First-principles data

YIr₂Al₃ (P6/mmm, hexagonal); DFT (PBEsol); c33: 352.4 GPa; c44: 75.24 GPa; polarization-averaged intraband plasma energy: 5.062 eV; bare c-axis plasma frequency ωp,c: 6.966 eV; directionally averaged resistivity–mean free path product: 11.46 10⁻¹⁶ Ω m²; bulk resistivity × MFP, basal plane: 15.90 10⁻¹⁶ Ω m²
HfTiLi (P4/nmm, tetragonal); DFT (PBEsol); c33: 28.83 GPa; c44: 27.34 GPa; ν (Hill average): 0.260; longitudinal acoustic velocity (polycrystalline average): 3.139 km/s; transverse sound velocity vt of the polycrystalline aggregate: 1.787 km/s; elastic-constant Debye temperature TD: 222.0 K
Cs₂NaAuO (P4/mmm, tetragonal); DFT (PBEsol); c33: 50.82 GPa; c44: 9.44 GPa; ν (Hill average): 0.265; longitudinal acoustic velocity (polycrystalline average): 2.522 km/s; transverse sound velocity vt of the polycrystalline aggregate: 1.427 km/s; elastic-constant Debye temperature TD: 150.9 K
Sc₂TiN₂ (R-3m, rhombohedral); DFT (PBEsol); c33: 275.9 GPa; c44: 8.53 GPa; intraband plasma frequency ωp (E ∥ ab): 2.747 eV; directionally averaged resistivity–mean free path product: 32.95 10⁻¹⁶ Ω m²; bulk resistivity × MFP, basal plane: 24.74 10⁻¹⁶ Ω m²; c-axis resistivity–mean free path product: 97.94 10⁻¹⁶ Ω m²
Ba₂Sr₂Bi₂O (I4/mmm, tetragonal); DFT (PBEsol); c33: 58.83 GPa; c44: 20.10 GPa; maximum zone-centre phonon frequency ω_max of the modelled cell: 219.6 cm⁻¹; ν (Hill average): 0.257; longitudinal acoustic velocity (polycrystalline average): 3.296 km/s; transverse sound velocity vt of the polycrystalline aggregate: 1.886 km/s
ordered SiSe₀.₅S₁.₅ (P-3m1, trigonal); DFT-LDA; c33: 31.15 GPa; c44: 10.42 GPa; maximum zone-centre phonon frequency ω_max of the modelled cell: 547.3 cm⁻¹; SiS₂–SiSe₂ mixing energy (P-3m1 endmembers as reference): 11.12 meV per atom; ν (Hill average): 0.216
MoNi₆Al (P4/mmm, tetragonal); DFT (PBEsol); c33: 316.8 GPa; c44: 137.4 GPa; ν (Hill average): 0.298; longitudinal acoustic velocity (polycrystalline average): 6.468 km/s; transverse sound velocity vt of the polycrystalline aggregate: 3.469 km/s; elastic-constant Debye temperature TD: 515.7 K
MgBe₂ZnS₄ (P-42m, tetragonal); DFT (PBEsol); c33: 126.3 GPa; c44: 46.23 GPa; maximum zone-centre phonon frequency ω_max of the modelled cell: 559.1 cm⁻¹; ν (Hill average): 0.298; longitudinal acoustic velocity (polycrystalline average): 6.780 km/s; transverse sound velocity vt of the polycrystalline aggregate: 3.635 km/s
MgHgZn2Te4 (P3m1); PBE0; c33: 82.57 GPa; c44: 15.10 GPa; ν (Hill average): 0.316; longitudinal acoustic velocity (polycrystalline average): 3.429 km/s; transverse sound velocity vt of the polycrystalline aggregate: 1.780 km/s; elastic-constant Debye temperature TD: 187.5 K
Mo₄AuC₂As (P-6m2, hexagonal); DFT (PBEsol); c33: 339.5 GPa; c44: 63.67 GPa; ν (Hill average): 0.357; longitudinal acoustic velocity (polycrystalline average): 5.606 km/s; transverse sound velocity vt of the polycrystalline aggregate: 2.645 km/s; elastic-constant Debye temperature TD: 373.1 K
YCuMg₅ (P4/mmm, tetragonal); DFT (PBEsol); c33: 72.65 GPa; c44: 31.43 GPa; ν (Hill average): 0.294
Sr₃Ag₂Cd₂P₄ (P-3m1, trigonal); HSE06 hybrid DFT; c33: 87.17 GPa; c44: 33.71 GPa; ν (Hill average): 0.233; longitudinal acoustic velocity (polycrystalline average): 4.566 km/s; transverse sound velocity vt of the polycrystalline aggregate: 2.693 km/s; elastic-constant Debye temperature TD: 309.3 K
PdAuCuSn2 (P3m1); DFT (PBEsol); c33: 213.9 GPa; c44: 18.63 GPa; ν (Hill average): 0.411; longitudinal acoustic velocity (polycrystalline average): 3.599 km/s; transverse sound velocity vt of the polycrystalline aggregate: 1.400 km/s; elastic-constant Debye temperature TD: 177.7 K
NaBTiO₄ (I-4, tetragonal); DFT (PBEsol); c33: 108.2 GPa; c44: 26.50 GPa; ν (Hill average): 0.265; longitudinal acoustic velocity (polycrystalline average): 6.214 km/s; transverse sound velocity vt of the polycrystalline aggregate: 3.512 km/s; elastic-constant Debye temperature TD: 498.4 K
WMoO6 (R3m); revPBE0; c33: 188.7 GPa; c44: 14.44 GPa; ν (Hill average): 0.422; longitudinal acoustic velocity (polycrystalline average): 5.170 km/s; transverse sound velocity vt of the polycrystalline aggregate: 1.903 km/s; elastic-constant Debye temperature TD: 265.6 K
CuHf₂Sb₃ (P-4m2, tetragonal); r2SCAN meta-GGA; c33: 176.1 GPa; c44: 41.98 GPa; ν (Hill average): 0.289; longitudinal acoustic velocity (polycrystalline average): 4.073 km/s; transverse sound velocity vt of the polycrystalline aggregate: 2.218 km/s; elastic-constant Debye temperature TD: 264.2 K
Sr4IrAu (P4/mmm); DFT (PBEsol); c33: 76.41 GPa; c44: 6.94 GPa; ν (Hill average): 0.327; longitudinal acoustic velocity (polycrystalline average): 2.944 km/s; transverse sound velocity vt of the polycrystalline aggregate: 1.492 km/s; elastic-constant Debye temperature TD: 155.8 K
MgPt₆Al (P4/mmm, tetragonal); DFT (PBEsol); c33: 322.5 GPa; c44: 127.8 GPa; ν (Hill average): 0.314; longitudinal acoustic velocity (polycrystalline average): 4.587 km/s; transverse sound velocity vt of the polycrystalline aggregate: 2.387 km/s; elastic-constant Debye temperature TD: 324.3 K
GaGeSb (P-3m1, trigonal); DFT (PBEsol); c33: 108.0 GPa; c44: 29.06 GPa; ν (Hill average): 0.261; Vickers hardness (empirical model): 4.661 GPa; longitudinal acoustic velocity (polycrystalline average): 4.181 km/s; transverse sound velocity vt of the polycrystalline aggregate: 2.378 km/s
Sr3BSbO3 (P63/mmc); DFT (PBEsol); c33: 84.02 GPa; c44: 32.21 GPa; ν (Hill average): 0.229; longitudinal acoustic velocity (polycrystalline average): 4.889 km/s; transverse sound velocity vt of the polycrystalline aggregate: 2.897 km/s; elastic-constant Debye temperature TD: 348.4 K
CdSb₂ (I4₁22, tetragonal); DFT (PBEsol); c33: 64.02 GPa; c44: 24.02 GPa; ν (Hill average): 0.319
Pb₂CGe (P-4m2, tetragonal); DFT (PBEsol); c33: 71.20 GPa; c44: 26.36 GPa; ν (Hill average): 0.352; longitudinal acoustic velocity (polycrystalline average): 3.153 km/s; transverse sound velocity vt of the polycrystalline aggregate: 1.508 km/s; elastic-constant Debye temperature TD: 173.7 K
SrTl2O2 (R-3m); rev-vdW-DF2; c33: 38.85 GPa; c44: 15.92 GPa
YHfZn4 (P4/mmm); DFT (PBEsol); c33: 132.5 GPa; c44: 71.63 GPa; polarization-averaged intraband plasma energy: 5.121 eV; intraband plasma frequency ωp (E ∥ ab): 5.514 eV; bare c-axis plasma frequency ωp,c: 4.229 eV; directionally averaged resistivity–mean free path product: 10.93 10⁻¹⁶ Ω m²